Calculated properties

| Crystal | Space group | System | Method | Remark | Result |
|---|---|---|---|---|---|
| rupture of the Si–N linkage of Si(NH₂)₃-NH₂, a molecular model of silicon nitride, by HF together with H₃PO₄ in aqueous medium | - | 3 further explicit H2O molecules, [etchant] 1 M, preassociated, second alternative path, associative pathway | LC-ωPBE-D3(BJ)/SMD//B3LYP-D4 | this method missed its lab check; rough, as a constrained structure stands in for a saddle; ωB97M-V's Si-N barriers are far below those from measured etch rates | Gibbs energy of activation at 25 °C taken as the largest increase from the reactants or any preceding minimum 56.1 kJ mol⁻¹ |
| pristine InP(110) surface | - | etch step *PH2 + *PH → *P + PH3(g) (PH3 forming from PH2 and a neighbouring PH; once the site has reacted with 3 HCl), surface unit cell of 1.47 nm² | rev-vdW-DF2//r2SCAN+rVV10 | not checked against measurements; a better way to the gas may need less; the reference surface relaxed to a lower form | energy to desorb the gaseous product 1.02 eV |
| Ni interstitial in a-TiSi₂O₆ | - | EF at midgap | DD-PBE0 on r2SCAN geometries | not checked against measurements; a learned potential made the glass | equilibrium charge state 2 e |
| amorphous oxide of In and Ga in the atomic ratio 1:5 | - | Ga atom (bonded to 4 O at 1.81 to 1.88 Å), defect-free, melt-quenched sample 7 | LAK on r2SCAN geometries | such values missed their lab check; a learned potential made the glass; the sign means little, as η is near 1 | C_Q (e²qQ/h) of ⁷¹Ga -16.9 MHz |
| unmodified ZrO₂(001) in the monoclinic phase | - | ordered monolayer of the phosphonic acid C10H6F17O3P (R-PO(OH)2 → RPO3H* + H*, R = 1H,1H,2H,2H-perfluorodecyl, H* on a surface anion), surface density 1.86 molecules per nm², 1 in each cell | r2SCAN+rVV10 on rev-vdW-DF2 geometries | this kind of calculation missed its lab check; such changes were mostly too negative; the surface may rebuild to a lower form; protons moved, so the layer isn't quite the equation's product; includes a rearrangement of the surface; the reference surface relaxed to a lower form | change in work function after coating, taken as the vacuum-level step with band bending neglected -0.59 eV |
| 4H-carborundum | - | magnesium–silicon defect pair (Mg(Si)–Si(C)), on the hexagonal site of Si and the quasi-cubic site of C, magnetic moment 1 μB at charge +1 and 0 μB at charge 0, metastable configuration at charge 0 | r2SCAN | it has rearranged away from the named sites; one charge is never the lowest (negative U); such energies were too low in their lab check | classical (Franck-Condon) emission energy for radiative electron capture at charge +1 1.50 eV; vertical optical ionization energy, electron to the conduction band, initial charge state 0 2.49 eV; vertical photoluminescence energy for hole capture at charge 0 0.11 eV; Franck-Condon photoionization energy for hole release from charge +1 1.11 eV |
| isolated Co adatom on Mo(110) under 1.5% biaxial tensile strain | - | - | transition-state theory on r2SCAN+rVV10 | not checked against measurements; functionals disagree on its spin | single-path hopping rate in the most favorable direction at 25 °C 390000 s⁻¹; single-path hopping rate in the most favorable direction at 100 °C 9.2e+06 s⁻¹; single-path hopping rate in the most favorable direction at 250 °C 3.4e+08 s⁻¹; single-path hopping rate in the most favorable direction at 400 °C 2.5e+09 s⁻¹ |
| zircon (ZrSiO₄) | - | fluorine–hydrogen defect pair (F(O)–Hᵢ), charge -1, spin 1/2, about C1 symmetry, nucleus: Zr with 7 O at 2.19 to 2.35 Å and 1 F at 2.30 Å, with the most spin | PBEsol on HSE06 geometries | - | Voronoi spin population of the atom 0.494 electrons |
| adsorbed Al atom on an isolated single layer of 2D antimony in the buckled honeycomb phase | - | - | rev-vdW-DF2 | - | most stable charge state for EF at midgap 0.00 e |
| gas-phase ion-pair formation e⁻ + c-C4H3F5 → C4H3F4⁺ (SMILES F[C]1CC(F)C1(F)F) + F⁻ + e⁻ | - | parent molecule: 1,1,2,2,3-pentafluorocyclobutane | CCSD(T)//ωB97X-D3(BJ) | not checked against measurements | thermochemical reaction threshold ΔE(0 K) 10.33 eV |
| α-cristobalite SiO2(101) with 4.9 single silanols per nm² | - | reaction O-H* + Pd(acac)2 → O-Pd(acac)* + Hacac (first ligand exchange), 1.63 nm² cell | HSE06-D3(BJ)//r2SCAN+rVV10 | - | lowest unoccupied eigenvalue of the final-state slab (E_vac = 0, any gas-phase product removed) -3.53 eV |
| (OH + H)/Si(100)-(2×1) (one pair per dimer, all OH on one side of the row) | - | surface O atom (bonded to H, and to Ti of the adsorbate; accepting an H bond from O; 0.8 Å above the adsorbate-free surface's top heavy atom) beside reacted Ti(OMe)4 (turned into C4H13O5Ti (with OH from the slab, on Si)), θ = 0.85 nm⁻² | r2SCAN on r2SCAN+rVV10 geometries | the surface is metastable, as it has a lower form; other products may be lower | initial-state Bader charge of O (no core hole) -1.26 e; net Bader charge of the core-ionized oxygen atom, core-hole charge included -0.82 e |
| intermediate in the aqueous oxidation of the Si-C bond of Si(OH)F2-CH2SiH3 (a cluster model of SiC or SiCO) by HO2⁻ | - | 3 further explicit waters, etchant at 1 mol/L, multistep oxidation; at this point: adduct | B3LYP-D4/C-PCM | - | distance between the central Si and the leaving C 1.883 Å |
| bare Ta(110) slab | - | surface Ta atom (bonded to 10 Ta, and to Cl and Al of the adsorbate; level with the adsorbate-free surface's top heavy atom) beside reacted AlMe2Cl (split into C2H5Al (on Ta), H (on Ta) and Cl (on Ta)), θ = 0.81 nm⁻² | PBEsol ΔSCF on r2SCAN+rVV10 geometries | its lab check passed, but had no case like this; other products may be lower | BE(Ta 4f7/2) relative to the Fermi edge with single-line experimental calibration 21.98 eV; EB(Ta 4f7/2) − EB(substrate Ta 4f7/2) 0.41 eV |
| gaseous V(NHMe)4⁺ | - | singlet, cation of: tetrakis(methylamido)vanadium | ωB97X-D3(BJ) | - | minimum center–ligand bond length r(V–N) 1.772 Å; longest V(center)–N(ligand) distance 1.797 Å; smallest N–V–N bond angle 106 °; maximum N-V-N angle 115 ° |
| beta-gallium sesquioxide | - | sulfur replacing oxygen (S(O)), charge +3, spin 1/2, on the O site with 3 Ga at a mean 1.91 Å, about C1 symmetry, nucleus: O with 3 Ga at 1.80 to 1.95 Å, 2.96 Å from the atom with the most spin | HSE06 | this charge is never the stable one | ¹⁷O A-tensor eigenvalue of smallest magnitude -0.81 MHz; intermediate-magnitude principal value of the ¹⁷O hyperfine tensor -1.01 MHz; oxygen-17 hyperfine interaction tensor eigenvalue farthest from zero -19.0 MHz; A_iso^core(¹⁷O) 4.84 MHz |
| monoclinic hafnium(IV) oxide | P2₁/c | strontium–copper defect pair (Sr(Hf)–Cuᵢ), +2 charge state, S = 1/2, symmetry close to C1 | PBEsol on HSE06 geometries | - | total spin-up minus spin-down population of the Cu atoms 0.00 electrons; total spin-up minus spin-down population of the Hf atoms -0.02 electrons; total spin-up minus spin-down population of the O atoms 1.00 electrons; total spin-up minus spin-down population of the Sr atoms 0.02 electrons |
| GaAlAs2 (P-4m2) with Si on 12.5% of the Ga sites (1.4×10²¹ cm⁻³) | - | ordered alloy, periodic array of neutral dopants, at the undoped r2SCAN lattice, no spin-orbit coupling | HSE06 on r2SCAN geometries | this method missed its lab check | Drude effective mass in the c direction of the dopant-free host with the same number of electrons in rigid bands 0.390 m0; m_opt,⊥c (undoped host, RBA, matched electron concentration) 0.341 m0 |
| amorphous InGaZnO_x (In/Ga/Zn molar ratio 10/1/1) | - | O atom (bonded to 2 In, 1 Ga and 1 Zn; 3.37 Å from the defect) at an O vacancy (charge 0; the missing O was bonded to 3 In and 1 Ga; nearest metals Ga at 1.5 Å, In at 2.2 Å, In at 2.2 Å, In at 2.8 Å and In at 3.6 Å) | LAK on r2SCAN geometries | such values missed their lab check; a learned potential made the glass; the structure isn't a minimum in HSE06; includes a lasting rearrangement of the glass | oxygen-17 quadrupolar coupling C_Q 1.74 MHz |
| amorphous oxide of In and Ga in the atomic ratio 1:2 | - | O atom (bonded to 2 In and 1 Ga; 3.69 Å from the defect) at an O vacancy holding one H (charge +1; as H on metal; the missing O was bonded to 2 In and 1 Ga; nearest metals Ga at 1.7 Å, In at 2.1 Å, In at 2.3 Å, Ga at 3.4 Å and Ga at 3.5 Å) | LAK on r2SCAN geometries | such values missed their lab check; a learned potential made the glass | oxygen-17 quadrupolar coupling C_Q 5.22 MHz |
| protolytic elimination of CH₄ from Pt(CH₃O)(CH₃)(CO)₂ + CH₃OH to form Pt(CH₃O)₂(CO)₂ in the gas phase | - | - | transition-state theory with Eckart tunneling on ωB97M-V//ωB97X-D3(BJ) | this method missed its lab check on rates | log10 of the high-pressure-limit rate constant (cm³ molecule⁻¹ s⁻¹) at 100 °C -41.3; log10 of the high-pressure-limit rate constant (cm³ molecule⁻¹ s⁻¹) at 200 °C -35.8; log10 of the high-pressure-limit rate constant (cm³ molecule⁻¹ s⁻¹) at 300 °C -32.1; log10 of the high-pressure-limit rate constant (cm³ molecule⁻¹ s⁻¹) at 400 °C -29.5 |
| amorphous InGaZnO_x (In/Ga/Zn molar ratio 4/1/1) | - | In atom (bonded to 5 O; 3.08 Å from the defect) at an O vacancy holding one H (charge +1; as H on metal; the missing O was bonded to 3 In; nearest metals In at 2.1 Å, In at 2.3 Å, In at 2.5 Å, In at 3.1 Å and In at 3.2 Å) | LAK on r2SCAN geometries | such values missed their lab check, which had only other elements; a learned potential made the glass | ¹¹⁵In quadrupolar coupling constant C_Q 324 MHz |
| gaseous SeH(NHtBu) | - | name: (tert-butylamido)hydridoselenium | PBE0-D3(BJ)//ωB97X-D3(BJ) | not checked against measurements; the ion is at best metastable | adiabatic ionization potential 7.56 eV |
| OH-terminated α-Al₂O₃(0001) with a bridging-OH coverage of 15.3 per nm² | - | reaction O-H* + CoCp(CO)2 → O-Co(CO)2* + CpH (first ligand exchange), surface cell area 1.37 nm² | r2SCAN+rVV10 | not checked against measurements; includes a rearrangement after desorption; other bonds change too | desorption energy of the volatile product -0.93 eV |